formula; system; functional; remark; site-projected s spin magnetisation (PAW sphere) [electrons]; p-projected spin density integrated over the atomic PAW sphere [electrons]
InGaZnO4 with an amorphous structure; "O atom (neighbours Ga at 1.79 Å (which has 3 O), Zn at 1.93 Å (4 O), Zn at 2.08 Å (3 O); 2.2 Å from the defect) at an O vacancy holding one H (charge 0; as H on metal; the missing O was bonded to 2 Ga and 2 Zn; nearest metals Zn at 1.7 Å, Zn at 2.0 Å, Ga at 2.2 Å, Ga at 2.4 Å and Zn at 3.4 Å)"; HSE06 on r²SCAN geometries; "a learned potential made the glass; this form is never the stable one in HSE06"; 0.004; 0.073